DFT results

At the r2SCAN+rVV10 level, MoOF4 adsorbed on a full inhibitor layer of acetic acid (bound by AcOH → C2H3O2* + ½ H2; 7.4 per nm²) on bare W(110) (1.48 nm² cell) (remark: the adsorbed precursor is ionized, so this holds only at about one per cell) shows a closest Mo···O contact, Mo of the molecule to O of an inhibitor of 2.78 Å, a h(Mo) of the precursor above the uppermost heavy atom of the unperturbed layer of 2.7 Å and a net charge of the adsorbed molecule by Bader charge analysis of -0.60 e.
According to r2SCAN+rVV10, MoOCl4 adsorbed on a full inhibitor layer of acetic acid (bound by AcOH + OH* → C2H3O2* + H2O; 5.4 per nm²) on amorphous Al₂O₃ with 7.2 OH/nm² (1.11 nm² periodic slab model) (remark: one patch of a glass that a learned potential made; the reference layer relaxed to a lower form; the slab has a lower form) has a closest Mo···O contact, Mo of the molecule to O of an inhibitor of 2.22 Å, a h(Mo) of the precursor above the uppermost heavy atom of the unperturbed layer of 0.8 Å and a net charge of the adsorbed molecule by Bader charge analysis of -0.08 e.
According to r2SCAN+rVV10, MoO2Cl2 adsorbed on a full inhibitor layer of HCOOH (bound by HCOOH + OH* → CHO2* + H2O; 4.1 per nm²) on amorphous SiO₂ with 4.1 OH/nm² (1.45 nm² periodic slab model) (remark: one patch of a glass that a learned potential made; the slab has a lower form) has a closest Mo···O contact, Mo of the molecule to O of an inhibitor of 2.61 Å, a h(Mo) of the precursor above the uppermost heavy atom of the unperturbed layer of -0.8 Å and a net charge of the adsorbed molecule by Bader charge analysis of -0.03 e.
According to r2SCAN+rVV10, MoCl5 adsorbed on a full inhibitor layer of methanesulfonic acid (bound by MeSO3H + NH2* → CH3SO3* + NH3; 3.4 per nm²) on amorphous Si3N4 with 4.3 NH2 and 4.3 NH per nm² (1.16 nm² cell) (remark: one patch of a glass that a learned potential made; the slab has a lower form) has a closest Mo···O contact, Mo of the molecule to O of an inhibitor of 2.23 Å, a h(Mo) of the precursor above the uppermost heavy atom of the unperturbed layer of 1.4 Å and a net charge of the adsorbed molecule by Bader charge analysis of -0.08 e.
According to r2SCAN+rVV10, MoCl5 adsorbed on a full inhibitor layer of ethanol (bound by EtOH → C2H5O* + ½ H2; 6.7 per nm²), less one molecule per cell, on bare (100) face of TiN (1.78 nm² periodic slab model) has a closest Mo···O contact, Mo of the molecule to O of an inhibitor of 2.25 Å, a d(Cl_ads–Ti_surf), shortest of 2.41 Å, a h(Mo) of the precursor above the uppermost heavy atom of the unperturbed layer of -0.6 Å and a net charge of the adsorbed molecule by Bader charge analysis of -1.29 e.